Computed values

trigonal CsK2Sb2Br9 (No. 164) | r2SCAN+rVV10 | effective mass of holes in the a–b plane: 1.9 m_0 | mh* along c: 0.34 m_0
monoclinic (NH4)2NaVF6 (No. 12) | r2SCAN+U | hole effective mass at 2 degrees from the direction perpendicular to the bc plane: 19 m_0 | m* of holes at 2° from the c-axis: 42 m_0 | hole effective mass along the b axis: 49 m_0
cubic MoMnIrSi (No. 216) | r²SCAN | plasma frequency: 2.88 eV | Fermi velocity vF (rms): 4.01 ×10⁵ m/s | resistivity–mean free path product (ρλ): 25.0 ×10⁻¹⁶ Ω m² | current spin polarisation P: 56 %
monoclinic SrPH (No. 11) | HSE | theoretical smallest direct gap: 1.60 eV | bandgap calculated with spin–orbit coupling (SOC): 1.45 eV
triclinic C10H10Br8N2Sn (No. 2) | r2SCAN+rVV10 | heat of formation: -0.22 eV per atom
zinc-blende HgSe (F-43m) | HSE | theoretical Eg: 0.00 eV [experiment: band gap = 0.0 eV (zero-gap material)]
monoclinic CuOsCl6 (No. 12) | r2SCAN+rVV10 | me* (DOS): 6.7 m_0 | effective conduction band density of states (300 K): 4.3e+20 cm^-3 | energy offset of the next same-spin conduction band: 0.61 eV | effective mass of holes: 2.5 m_0 | m*_DOS,h: 8.4 m_0 | effective density of states in the valence band at room temperature: 6.2e+20 cm^-3
monoclinic YSc3Te6 (No. 11) | r2SCAN+rVV10 shifted to the HSE06 gap | b-axis refractive index at 589 nm: 3.98 | index of refraction at 47° to the a-axis for a wavelength of 589 nm: 4.06 | n (λ = 589 nm, E at 27° to c): 4.59
MgRhGe (P4/nmm) | r²SCAN | ε2^inter(3 eV): 7.9 | ε2^inter(5 eV): 7.5
monoclinic Ba2GeF8 (No. 12) | r²SCAN | hole effective mass mh* at 5° from [100]: 2.8 m_0 | valence-band hole effective mass at an angle of 5° to the reciprocal axis c*: 20 m_0
monoclinic Ni8P2S (No. 12) | r²SCAN | Vzz at the P nucleus: -1.62 ×10²¹ V/m² | ηQ(P): 0.35 | Vzz at the S nucleus: 2.48 ×10²¹ V/m² | ηQ(S): 0.53 | magnitude of the S quadrupole coupling constant: 4.16 MHz | highest S NQR frequency: 2.18 MHz
triclinic C6H6CoNO3P (No. 2) | r2SCAN+rVV10 | nearest-neighbour bond length d(H–C): 1.08 Å | nearest-neighbour bond length d(N–C): 1.34 Å | first-neighbor distance r(C–C): 1.38 Å | nearest-neighbour bond length d(P–O): 1.53 Å | nearest-neighbour bond length d(Co–O): 1.93 Å
monoclinic Na3Ca2NpSe6 (No. 12) | r2SCAN+rVV10 shifted to the HSE06 gap | index of refraction at 33° to the a-axis for a wavelength of 589 nm: 2.67 | n (λ = 589 nm, E at 13° to c): 2.67 | b-axis refractive index at 589 nm: 3.07
monoclinic Ca(BF4)2 (No. 15) | r2SCAN shifted to the HSE06 gap | photon energy at which the direct absorption coefficient reaches 1 μm⁻¹: 11.21 eV | theoretical energy difference ΔE (absorption onset minus band gap): 0.56 eV | photon energy at which the direct absorption coefficient reaches 10 μm⁻¹: 11.63 eV | 589 nm absorption coefficient due to k-conserving transitions: 0.00 per μm | theoretical maximum power conversion efficiency of a 0.5 μm thick solar cell from direct absorption: 0.0 %
trigonal MoPd2Au2 (No. 164) | r²SCAN | nearest-neighbour bond length d(Mo–Pd): 2.73 Å | first-neighbor distance r(Au–Au): 2.81 Å
monoclinic Bi2MgAlO6 (No. 14) | r²SCAN | log-log slope of magnetic moment versus volume: 12.6 | bulk modulus of elasticity: 155 GPa
tetragonal MnSnMoO6 (No. 102) | r2SCAN+U | magnetization: 0.58 T
monoclinic Na5InI6 (No. 12) | r2SCAN+rVV10 | Vzz at the In nucleus: 0.53 ×10²¹ V/m² | ηQ(In): 0.28 | magnitude of the In quadrupole coupling constant: 9.91 MHz | highest In NQR frequency: 1.64 MHz
tetragonal Hf2Fe5AlB2 (No. 127) | r²SCAN | magnitude of the Al quadrupole coupling constant: 1.68 MHz | highest Al NQR frequency: 0.504 MHz | Vzz at the B nucleus: -0.23 ×10²¹ V/m² | ηQ(B): 0.54 | magnitude of the B quadrupole coupling constant: 0.225 MHz | highest B NQR frequency: 0.118 MHz
tetragonal La2MgGe2 (No. 127) | HSE | theoretical Eg: 0.00 eV
hexagonal BePo (No. 186) | HSE | theoretical Eg: 2.38 eV
monoclinic Ce4CIBr4 (No. 12) | HSE | maximum absolute local magnetic moment on Ce (atomic-sphere integration): 1.07 Bohr magnetons
orthorhombic Mg2VRh3 (No. 65) | r²SCAN | Vzz at the V nucleus: 0.93 ×10²¹ V/m² | ηQ(V): 0.18 | magnitude of the V quadrupole coupling constant: 1.16 MHz | highest V NQR frequency: 0.249 MHz
rhombohedral Li2MgPt2Si2 (No. 166) | r²SCAN | ε2^inter(3 eV): 7.3 | ε2^inter(5 eV): 7.7